Simulation summary

DD-r2SCAN predicts that antisite Si on the C sublattice neighboring the F interstitial in 4H-SiC (cubic-like C lattice site (k), N↑ − N↓ = 1 at charge +2 and 0 at charge +1 (moments in μB), local-minimum but not lowest-energy structure at charge +1) (remark: one charge is never the lowest (negative U); the carrier changes its orbital on the way; such barriers missed their lab check, and real ones can be far lower) has an activation barrier for capture of an electron at charge +2, Marcus model of 1.92 eV and a Marcus activation energy for hole capture by the defect in charge state +1 of 0.03 eV. r2SCAN+rVV10 gives one Cs atom on free-standing pristine monolayer InSe (at the transition state for passing through) a perpendicular distance from the mid-plane of the sheet of 2.92 Å, a Bader charge of Cs of 0.76 e, a Hirshfeld magnetic moment of Cs of 0.06 Bohr magnetons, a M_tot of 1 Bohr magnetons, a minimum Cs–Se distance of 3.16 Å and an E_def of the sheet of 4.81 eV. hybrid DFT (HSE06) gives Ca on Ga's site in Ga7AlAs8 [F-43m] (an ordered alloy, on the 24g site with 4 As neighbours at a mean 2.46 Å, with the pure elements as reservoirs) (remark: not checked against measurements) a defect formation enthalpy with the Fermi energy at midgap of 0.58 eV, a favored charge state for the Fermi level at the gap center of -1 e, a formation energy at the VBM for charge state 0 of 1.08 eV and a formation energy at the VBM for charge state -1 of 1.32 eV. rev-vdW-DF2 predicts that adsorbed RuO4 on Ru(0001) with preadsorbed CO at 5.9 per nm² (simulation cell of 1.02 nm² in the surface plane) (remark: this method missed its lab check on clean surfaces; an adsorbed state may be short-lived; it may split as it lands) has an energy of adsorption (negative = exothermic) of -4.06 eV. RPBE gives fcc Ir Σ3(111)[1-10] symmetrical tilt grain boundary with Mn solute (Γ = 1/0.77 atoms/nm²) (remark: only its sign in r2SCAN was checked against measurements) a Rice-Wang strengthening energy per solute atom (positive = strengthening, negative = embrittling), solute left at its as-cleaved site of 0.11 eV. PBEsol (partly with r2SCAN force constants) + T-matrix and Boltzmann transport predicts that the P interstitial in m-HfO2 (+3 charge state, 1 × 10²⁰ defects per cm³, excluding scattering by free carriers, isotropic average) (remark: the same calculation in r2SCAN missed its lab check on dopants that give free carriers; the defect's scattering is probably a little low; the host's anharmonic force constants fit less well than usual) has a k_L (T = 200 K) of 14.0 W/mK, a k_L (T = 400 K) of 7.66 W/mK and a k_L (T = 600 K) of 5.50 W/mK. ωB97M-V/SMD//B3LYP-D4 gives the first transition state in the aqueous cleavage of the Nb-N bond of NbO(OH)2-NHNbO(OH)2 (a cluster model of the oxidised surface of a nitride of Nb) by HF2⁻ (3 further explicit waters, etchant at 1 mol/L, a path on which the metal first binds the new group; at this point: Nb-F forms) a Wiberg bond order of the Nb–F bond being formed of 0.07. HSE06+D3(BJ) predicts that the H interstitial near the amorphous HfO2/monolayer WS2 interface (z = 6.0 Å into a-HfO2 (z = 0 at interface 1), nearest bonded atoms 1 O at q = +1 and 2 Hf at q = -1) (remark: one site in one model; a metastable level; this method missed its lab check; includes rebonding) has a mass-weighted atomic displacement on charge capture or emission, ΔQ (0/-1) of 8.8 amu^½ Å. DFT (r2SCAN) gives a Ge dangling bond (back-bonds to two Ge and one Si) near the interface of SiO2 on strain-relaxed Si0.25Ge0.75(001) (0.5 Å into the Si0.25Ge0.75 from interface 2, total charge 0, reaction: Ge-H + HF → Ge-F + H2) (remark: one path at one site in one model; not checked against measurements) a forward reaction barrier of 1.58 eV. HSE06 ΔSCF on r2SCAN+rVV10 geometries predicts that a C atom (bonded to 2 H, C and Si) of intact adsorbed (3-aminopropyl)triethoxysilane on hydroxylated m-ZrO2(-111) at a bridging OH coverage of 4.5 nm⁻² (surface concentration Γ = 0.75 nm⁻²) (remark: its lab check passed, but had no case like this; a bond of the surface opens) has a BE(C 1s) relative to E_vac of the surface prior to adsorption (single-line experimental calibration) of 289.86 eV. optB86b-vdW on r2SCAN geometries gives Zr diffusing by the vacancy mechanism in hexagonal VN [P-6m2] (substitutional on the V site, paired with a V vacancy, chemical potentials limited by the elemental phases or spontaneous vacancy formation, competing compounds neglected) (remark: the same calculation in r2SCAN missed its lab check; a structure wasn't relaxed in its final electronic state; diffusion in real samples may be far faster) an activation energy of diffusion with equilibrium vacancies, V-rich of 6.61 eV and an activation energy of diffusion with equilibrium vacancies, N-rich of 3.87 eV. r2SCAN-D4/SMD//B3LYP-D4 predicts that Si–O bond scission in Si(OSiH3)2F-OSiH3, a molecular model of SiO2, via acidic hydrolysis with H3O⁺ in water (3 extra explicit H2O, [etchant] = 1 M, associative pathway) (remark: this method missed its lab check; probably too high, as the hydronium must stay beside the bond) has a largest free energy barrier at 25 °C measured from the reactants or any preceding minimum of 82.5 kJ mol⁻¹ and a log10(k_Eyring/s⁻¹) per bond at 25 °C with 1 mol/L etchant of -1.7. HSE06 on r2SCAN geometries predicts that a Ga atom (bonded to 5 O; to 6 O without the defect; 3.97 Å from the defect) at an O vacancy (charge +2; the missing O was bonded to 3 In and 1 Ga; nearest metals In at 2.4 Å, In at 2.4 Å, In at 2.5 Å, Ga at 2.6 Å and Ga at 2.6 Å) in a-InGaZnO (In:Ga:Zn = 2:3:1) (remark: such values missed their lab check; a learned potential made the glass; includes a lasting rearrangement of the glass) has a gallium-71 quadrupolar coupling C_Q of 13.7 MHz. r2SCAN ΔSCF gives a Zn atom (neighbours O at 1.98, 2.04, 2.05 and 2.07 Å; nearest metal Ga at 2.86 Å; 2.27 Å from the defect) at an O vacancy (charge +2; the missing O was bonded to 1 In, 1 Ga and 2 Zn; nearest metals Zn at 2.1 Å, Zn at 2.3 Å, In at 2.4 Å, Ga at 2.4 Å and Zn at 3.3 Å) in a-InGaZnO (In:Ga:Zn = 2:1:3) (remark: not checked against measurements; a learned potential made the glass; without the cell's charged background, about 0.2 eV higher per unit of positive charge) a Zn 2p XPS binding energy shift vs. the mean over Zn atoms in the defect-free film of 0.60 eV. ωB97M-V//ωB97X-D3(BJ) predicts that gaseous WBr4Cl has a multiplicity of the electronic ground state of 2. r2SCAN+rVV10 predicts that an antiparallel bilayer of GaSe-type AlS on HfS2 with its upper layer shifted 5/6 of the cell's long diagonal from AbC CbbC stacking (sites lettered bottom to top, anions in capitals, strained to a common lattice, AbC AccA at 1/3) (remark: not checked against measurements) has an energy relative to AbC AccA stacking of 41.54 meV per unit cell, a vertical separation between the closest atomic planes of neighboring layers of 3.482 Å and an electrostatic potential jump from the vacuum below to the vacuum above of 88.5 mV.